Calculated properties

crystal	symmetry	case	theory	remark	result
stage-1 LiC6	-	-	PBE+D3(BJ)	-	density of electronic states g(E) within roughly 0.4 eV on either side of the Fermi level 0.152 states/eV per atom
Na4B2O5	C2/c	-	PBE	-	conduction-band effective mass 0.52 m_0
ordered SrZr0.5Ti0.5O3	I4/m	(100) facet, slab thickness = 5.6 Å	PBEsol	-	γ_surf 0.99 J/m²
ordered SnS0.5SeTe0.5	Pm	-	r²SCAN+D3(BJ)	doubtful: the gap is so narrow that the bands may be crossed or inverted	calculated E_g 0.10 eV